Q: What does PBE give for Y2TaNbO8 (P1) (remark: doubtful: it includes the strain energy of another functional's geometry)?
A: The energy of mixing from YNbO4 and YTaO4 in the P21 structure is 0.817 meV/atom.